Nb2Co3Ni3 (Pmmm); r2SCAN meta-GGA; electrons per atom (filled shells, Nb 4d) 4.4; band centre from the Fermi level (filled shells, Nb 4d) -3.57 eV; electrons per atom (filled shells, Co 3d) 7.9; band centre from the Fermi level (filled shells, Co 3d) -2.06 eV; electrons per atom (filled shells, Ni 3d) 8.8; band centre from the Fermi level (filled shells, Ni 3d) -2.45 eV
MnNiP (P-62m); r2SCAN meta-GGA; electrons per atom (filled shells, Mn 3d) 5.7; band centre from the Fermi level (filled shells, Mn 3d) -2.91 eV; electrons per atom (filled shells, Ni 3d) 8.9; band centre from the Fermi level (filled shells, Ni 3d) -2.65 eV; electrons per atom (filled shells, P 3p) 4.0; band centre from the Fermi level (filled shells, P 3p) -5.47 eV
Eu3Pd4As4 (Pmmm); r2SCAN meta-GGA; electrons per atom (filled shells, Eu 5d) 1.6; electrons per atom (filled shells, Eu 4f) 6.8; band centre from the Fermi level (filled shells, Eu 4f) -0.27 eV; electrons per atom (filled shells, Pd 4d) 9.2; band centre from the Fermi level (filled shells, Pd 4d) -3.18 eV; electrons per atom (filled shells, As 4s) 1.5
KVO2(SO4)·3H2O (P21); r2SCAN meta-GGA; electrons per atom (filled shells, K 3p) 6.0; band centre from the valence band top (filled shells, K 3p) -10.41 eV; electrons per atom (filled shells, V 3d) 2.9; band centre from the valence band top (filled shells, V 3d) -2.65 eV; electrons per atom (filled shells, H 1s) 0.4; band centre from the valence band top (filled shells, H 1s) -6.40 eV
C14H8Cl4N2OS (P-1); r²SCAN+rVV10; electrons per atom (filled shells, N 2p) 3.7; band centre from the valence band top (filled shells, N 2p) -6.32 eV; electrons per atom (filled shells, S 3p) 4.4; band centre from the valence band top (filled shells, S 3p) -1.23 eV; electrons per atom (filled shells, Cl 3p) 5.0; band centre from the valence band top (filled shells, Cl 3p) -3.36 eV
Mg2Ag9Zn (P4/mmm); r2SCAN meta-GGA; electrons per atom (filled shells, Ag 4d) 9.9; band centre from the Fermi level (filled shells, Ag 4d) -5.07 eV; electrons per atom (filled shells, Zn 3d) 10; band centre from the Fermi level (filled shells, Zn 3d) -7.69 eV
Ac5O4(SeO3)2Cl3 (C2/m); r2SCAN meta-GGA; electrons per atom (filled shells, Cl 3p) 5.5; band centre from the valence band top (filled shells, Cl 3p) -1.72 eV; electrons per atom (filled shells, O 2p) 4.7; band centre from the valence band top (filled shells, O 2p) -2.18 eV
GaCr5S8 (Cm); r2SCAN meta-GGA; electrons per atom (filled shells, Ga 4s) 1.8; band centre from the valence band top (filled shells, Ga 4s) -3.78 eV; electrons per atom (filled shells, Ga 4p) 0.9; electrons per atom (filled shells, Cr 3d) 4.7; band centre from the valence band top (filled shells, Cr 3d) -2.27 eV; electrons per atom (filled shells, S 3p) 4.6
BaPt3Ga5 (Cmcm); r2SCAN meta-GGA; electrons per atom (filled shells, Ga 4p) 2.2; band centre from the Fermi level (filled shells, Ga 4p) -3.94 eV
Rh6CuIn5 (Cmmm); r2SCAN meta-GGA; electrons per atom (filled shells, In 5p) 2.0; band centre from the Fermi level (filled shells, In 5p) -3.99 eV
CoAu2InO6 (C2/c); r²SCAN+U; electrons per atom (filled shells, In 5p) 0.7; band centre from the valence band top (filled shells, In 5p) -3.97 eV; electrons per atom (filled shells, O 2p) 4.9; band centre from the valence band top (filled shells, O 2p) -3.52 eV
PaRuB4 (Cmmm); r2SCAN meta-GGA; electrons per atom (filled shells, Pa 6d) 2.8; band centre from the Fermi level (filled shells, Pa 6d) -4.78 eV; electrons per atom (filled shells, Pa 5f) 1.7; band centre from the Fermi level (filled shells, Pa 5f) -1.95 eV; electrons per atom (filled shells, Ru 4d) 6.9; band centre from the Fermi level (filled shells, Ru 4d) -3.60 eV
Sr4TlSb3O (I4/mcm); r²SCAN+rVV10; electrons per atom (filled shells, Tl 6s) 1.8; band centre from the Fermi level (filled shells, Tl 6s) -6.15 eV; electrons per atom (filled shells, Tl 6p) 1.7; band centre from the Fermi level (filled shells, Tl 6p) -3.58 eV; electrons per atom (filled shells, Sb 5s) 1.7; band centre from the Fermi level (filled shells, Sb 5s) -9.56 eV
ordered SrAg2In1.5Al0.5 (P-4m2); r2SCAN meta-GGA; electrons per atom (filled shells, Al 3p) 2.5; band centre from the Fermi level (filled shells, Al 3p) -2.45 eV
Ba2Au4Sn3Sb (P-4m2); r2SCAN meta-GGA; electrons per atom (filled shells, Ba 5p) 6.0; band centre from the Fermi level (filled shells, Ba 5p) -13.74 eV; electrons per atom (filled shells, Au 5d) 9.7; band centre from the Fermi level (filled shells, Au 5d) -4.80 eV; electrons per atom (filled shells, Sn 5s) 1.7; band centre from the Fermi level (filled shells, Sn 5s) -7.26 eV
Ba6Sb3O2 (I4/mmm); r²SCAN+rVV10; electrons per atom (filled shells, O 2p) 5.3; band centre from the Fermi level (filled shells, O 2p) -2.12 eV
CuMn2Te4 (Fd-3m); r²SCAN+rVV10; electrons per atom (filled shells, Te 5p) 4.6; band centre from the Fermi level (filled shells, Te 5p) -3.07 eV
LaPd4CuSn2 (R-3m); r2SCAN meta-GGA; electrons per atom (filled shells, Cu 3d) 9.8; band centre from the Fermi level (filled shells, Cu 3d) -2.44 eV; electrons per atom (filled shells, Sn 5s) 1.4; band centre from the Fermi level (filled shells, Sn 5s) -8.07 eV; electrons per atom (filled shells, Sn 5p) 2.8; band centre from the Fermi level (filled shells, Sn 5p) -3.45 eV
RbCu2NiCl8 (P-3); r²SCAN+U+rVV10; electrons per atom (filled shells, Cl 3p) 5.5; band centre from the Fermi level (filled shells, Cl 3p) -1.96 eV
NiCuZnGa (F-43m); r2SCAN meta-GGA; electrons per atom (filled shells, Ga 4s) 1.4; band centre from the Fermi level (filled shells, Ga 4s) -7.64 eV; electrons per atom (filled shells, Ga 4p) 3.1; band centre from the Fermi level (filled shells, Ga 4p) -4.17 eV
TaRhB2 (Pnma); r2SCAN meta-GGA; electrons per atom (filled shells, Ta 5d) 3.8; band centre from the Fermi level (filled shells, Ta 5d) -3.79 eV; electrons per atom (filled shells, Rh 4d) 8.1; band centre from the Fermi level (filled shells, Rh 4d) -3.63 eV; electrons per atom (filled shells, B 2p) 2.5; band centre from the Fermi level (filled shells, B 2p) -5.22 eV
Sc7Hf (Fm-3m); r2SCAN meta-GGA; electrons per atom (filled shells, Sc 3d) 1.8; band centre from the Fermi level (filled shells, Sc 3d) -0.85 eV; electrons per atom (filled shells, Hf 5d) 3.2; band centre from the Fermi level (filled shells, Hf 5d) -0.92 eV
ZnInGa6 (Pmm2); r2SCAN meta-GGA; electrons per atom (filled shells, Zn 3d) 9.9; band centre from the Fermi level (filled shells, Zn 3d) -7.68 eV; electrons per atom (filled shells, In 5s) 1.0; band centre from the Fermi level (filled shells, In 5s) -5.52 eV; electrons per atom (filled shells, In 5p) 1.8; band centre from the Fermi level (filled shells, In 5p) -3.90 eV
TiCl3 (C2/c); r²SCAN+U+rVV10; electrons per atom (filled shells, Ti 3d) 2.4; band centre from the valence band top (filled shells, Ti 3d) -2.58 eV; electrons per atom (filled shells, Cl 3p) 5.4; band centre from the valence band top (filled shells, Cl 3p) -3.26 eV